First-principles data

| Crystal | Space group | System | experiment | Theory | Remark | Static dielectric constant |
|---|---|---|---|---|---|---|
| BaSnTi2O6 | Amm2 | - | - | DFT (PBEsol) | doubtful | 42.2 |
| PbSiC2 | P3m1 | at the lattice parameters of SnSiC2 | - | DFT (r2SCAN) | - | 13.1 |
| rock-salt rubidium chloride | - | - | static permittivity 4.9 (NaCl structure, 300 K, 500 Hz to 20 MHz) | r2SCAN+D4 | - | 4.7 |
| vacancy-ordered double perovskite cesium hexachlorotellurate(IV) | - | - | - | DFT (PBEsol) | - | 7.5 |
| WS2 | P63/mmc | +3% biaxial strain in the (0001) plane | - | r2SCAN+D3(BJ)-ATM | - | 11.2 |
| ThOSe | P4/nmm | on the lattice of ThOTe | - | DFT (PBEsol) | doubtful | 40.1 |
| antifluorite dilithium sulfide | - | +3.6% (110) biaxial strain | - | DFT (PBE) | - | 8.7 |
| HfSiO4 | F-43m | +2% biaxial strain in the (001) plane, other dimensions held | unstrained HfSiO4 (amorphous): static permittivity 11 | DFT (PBE) | - | 4.0 |
| BaHF | F-43m | - | - | DFT (PBEsol) | - | 9.1 |
| ScInN2 | R-3m | - | - | DFT (PBE) | - | 47.3 |
| cubic hafnium(IV) oxide | - | - | static permittivity 22 (single crystal, 298 K, stabilized with 15% yttria) | DFT (PBE) | - | 38.7 |
| Na3TaSe4 | I-43m | - | - | DFT (PBE) | doubtful | 15.1 |
| NaAgCl2 | P4/mmm | +2.4% biaxial strain in the (110) plane | - | DFT (PBEsol) | - | 12.6 |
| CdZn2S3 | P3m1 | +1.2% (0001) biaxial strain | - | DFT (PBE) | - | 10.2 |
| ScAlN2 | P3m1 | external pressure of 4 GPa | - | DFT (PBE) | - | 11.6 |
| Al2PAs | R3m | -2.4% (11-20) biaxial strain | - | DFT (PBEsol) | - | 10.9 |